First-principles data

the abstraction B(CH3)3(g) + CF3(g) → B(CH2)(CH3)2(g) + CHF3(g) was studied in CCSD(T)//ωB97X-D3(BJ) (remark: the same calculation in ωB97M-V missed its lab check on activation energies), where its enthalpy barrier at 298 K with respect to the free reactants on the doublet potential energy surface equals 28.3 kJ mol⁻¹.
Ti on Si's site at the Si core of the 30° Shockley partial in SiC (No. 216) (Burgers vector 1/6⟨112⟩, line along ⟨110⟩, glide plane (111), core structure: glide set, with its core atoms paired along the line, one defect per 12.3 Å of line) was studied in DFT-r2SCAN, where its shortest bond length of Ti at the dislocation core in the 0 charge state equals 2.02 Å, its net atomic charge of Ti at the dislocation core from Löwdin population analysis, charge state 0 equals 1.20 e, its distance of the lowest-energy site from the dislocation core centre, charge state 0 equals 2.5 Å and its Voronoi excess volume, before segregation, of its most favourable core site at charge 0 equals 5.8 %.
A complex of a magnesium atom occupying an aluminum lattice site and a titanium atom occupying an aluminum lattice site (MgAl–TiAl) in wurtzite AlN (No. 186) (charge -1, spin 1/2, about Cs symmetry, nucleus: Al with 4 N at 1.87 to 1.91 Å, 3.18 Å from the atom with the most spin, mean of 2 alike) was studied in DD-PBE0 on HSE06 geometries (remark: the isotropic part lacks core polarization), where its ²⁷Al isotropic hyperfine coupling constant equals 9.55 MHz and its b(²⁷Al) = (A∥ − A_iso)/2 equals 0.95 MHz.
Ir(CH2CHCH2)(CH2CCH2) adsorbed on Si-terminated IrSi(011) (axes b < a < c) precovered with 15.3 Si per nm² (1.57 nm² cell) was studied in r2SCAN+rVV10//rev-vdW-DF2 (remark: the same calculation in rev-vdW-DF2 missed its lab check on clean surfaces; the surface itself rearranges; the layer is metastable), where its formation energy with Ir(s), CH4(g) and H2(g) as reference states equals 4.58 eV.